reaction Ru(dmpd)2* + H* → Ru(dmpd)* + Hdmpd* on Ru(10-15), Hdmpd: 2,4-dimethyl-1,3-pentadiene, dmpd: 2,4-dimethylpentadienyl by RPBE//rev-vdW-DF2 (remark: only an estimate, as no saddle converged) -> barrier height from the separately adsorbed reactants 1.49 eV
the reaction CHCHCHCHCC* + O* → CHCCHCHCC* + OH* on Mo(110) by r²SCAN+rVV10//rev-vdW-DF2 (remark: the same calculation in rev-vdW-DF2 missed its lab check; a lower path, on which other bonds change too, may exist) -> barrier height from the separately adsorbed reactants 1.72 eV